Calculations on an O atom (bonded to 2 In and 2 Ga at 1.97 to 2.21 Å) in amorphous In-Ga oxide (In:Ga = 1:1) (defect-free, quenched sample 6) with r²SCAN (remark: such values missed their lab check; a learned potential made the glass) yield a quadrupole coupling C_Q of ¹⁷O of 1.86 MHz and a field-gradient asymmetry η of 0.74.